ordered W0.75Mo0.25S1.5Se0.5 (space group Cm)
functional: SevenNet-l3i5+D3(BJ) (machine-learned potential)
lowest ω_opt(Γ) (< 0 if imaginary): 55.97 cm-1